DFT results

Calculations on Al2SrSe4 (Cccm, orthorhombic) (at 600 K) with r2SCAN+rVV10 yield a median heat-carrier speed in the least thermally conductive direction of 1.5 km s⁻¹ and a median τph (heat carriers, lowest-κ direction) of 5.8 ps.
Calculations on B2 RuSc (Pm-3m, cubic) with r2SCAN yield a dν/dP of the highest-wavenumber mode of 2.5 cm-1/GPa, a Grüneisen parameter of the highest-frequency mode of 1.78, a γ_min for phonon modes with ω ≥ 50 cm-1 of 1.78 and a bulk modulus (K) of 151 GPa.
With r2SCAN, we obtain for α-Ga5Fe6 an average frequency weighted by the Fe partial VDOS of 195 cm^-1 and an average frequency weighted by the Ga partial VDOS of 160 cm^-1.
Calculations on BaNd2CuO5 (P4/mbm) (at 300 K) with r2SCAN yield a median phonon MFP for thermal transport of 17 nm, a median vg of heat-carrying phonons of 2.5 km s⁻¹ and a median lifetime of the phonons responsible for heat conduction of 6.6 ps.